Simulation summary

Within r²SCAN+U, YCr(BO₃)₂ (R3̄) is found to have a shear modulus of 78 GPa and a tensile modulus of 205 GPa.

Within r²SCAN+rVV10, Li2Ga3AlAs2Te4 (P-4m2) is found to have a shear modulus of 20 GPa and a tensile modulus of 51 GPa.

Cr₂TiV₂O₁₀ (P2₁/c) was studied in r²SCAN+U, where its shear modulus equals 69 GPa and its tensile modulus equals 174 GPa.

Within DFT (r2SCAN), Sr₃SnS (Pnma) is found to have a shear modulus of 19 GPa and a tensile modulus of 48 GPa.

CuAu3O6 (P1) was studied in DFT (r2SCAN), where its shear modulus equals 47 GPa and its tensile modulus equals 123 GPa.

Within r²SCAN+rVV10, AgBS2 (R3c) is found to have a shear modulus of 7 GPa and a tensile modulus of 18 GPa.

Ge₂SbTe₂ (R3m) was studied in r²SCAN+rVV10, where its shear modulus equals 26 GPa and its tensile modulus equals 63 GPa.

Li3Mg2CdBi3 (Imm2) was studied in r²SCAN+rVV10, where its shear modulus equals 24 GPa and its tensile modulus equals 58 GPa.

Within DFT (r2SCAN), GdFeNi₄ (Cmmm) is found to have a shear modulus of 73 GPa and a tensile modulus of 188 GPa.

Within DFT (r2SCAN), LiNi₄H₅ (I4/m) is found to have a shear modulus of 70 GPa and a tensile modulus of 183 GPa.

Within r²SCAN+U, Ca₃Al₂Cr₃O₁₂ (Ia3̄d) is found to have a shear modulus of 80 GPa and a tensile modulus of 203 GPa.

RbKSnSi₃As₆ (C2/c) was studied in DFT (r2SCAN), where its shear modulus equals 18 GPa and its tensile modulus equals 47 GPa.